DFT results

We ran HSE06 on r²SCAN+rVV10 geometries on an antiparallel-stacked HfS2 bilayer in the AbC AcB configuration (-2% in-plane biaxial strain, sites labeled bottom to top, uppercase for anions and lowercase for cations) (remark: not checked against measurements) and found that its calculated band gap E_g is 1.75 eV.
We ran DFT (PBEsol) on antipolar orthorhombic (Pbca) ZrO2 with N on 3.12% of the anion sites and compensating vacancies on 1.56% of the O sites (stress-free, Zr32O61N2 cell) (remark: not checked against measurements) and found that its calculated band gap E_g (counting any defect levels) is 3.21 eV.
We ran rev-vdW-DF2 on a bilayer of WSSe (Se-W-S from the bottom) on MoSSe (S-Mo-Se from the bottom) in AbA BaB stacking (sites lettered from the bottom, anions in capitals, strained to a common lattice) (remark: not checked against measurements) and found that its calculated band gap E_g is 1.28 eV.
When tetragonal (P42/nmc) Hf0.5Zr0.5O2 with Ti on 6.25% of the cation sites (clamped to the polar phase's (001) plane at +1% biaxial strain, in its own lowest orientation, one quasi-random Hf15Zr15Ti2O64 cell) is calculated with HSE06 on r²SCAN+rVV10 geometries (remark: not checked against measurements; the tetragonal cell is distorted, and is tetragonal only on average), the calculated band gap E_g (counting any defect levels) is 5.20 eV.
We ran HSE06 on r²SCAN+rVV10 geometries on polar orthorhombic (Pca21) ZrO2 ((001) film, ε_biax = -3%, homogeneous ferroelectric switching, oxygen-crossing path, Pbcm intermediate structure) and found that its calculated band gap E_g (at the transition state) is 5.28 eV.
When Sc-doped wurtzite AlN with Sc on 16.7% of cation sites (biaxially strained (-2%) (0001) film, single Al40Sc8N48 SQS, coherent polarization reversal through the layered hexagonal phase) is calculated with HSE06 on r²SCAN+rVV10 geometries, the calculated band gap E_g (at the transition state) is 3.27 eV.
When (Dy, F) co-doped rutile TiO2 with 1 Dy replacing Ti and 1 F replacing O in 8 formula units (stress-free Cm structure, most stable atomic arrangement found) is calculated with DD-PBE0 on r²SCAN+rVV10 geometries (remark: not checked against measurements; 4f levels left out), the calculated band gap E_g is 3.60 eV.
When NaCl-type GaN with Dy substituting 8.33% of the cations (fully relaxed Ga44Dy4N48 supercell, one special quasi-random structure) is calculated with HSE06 on r²SCAN+rVV10 geometries (remark: this method missed its lab check; 4f levels left out), the calculated band gap E_g (counting any defect levels) is 1.82 eV.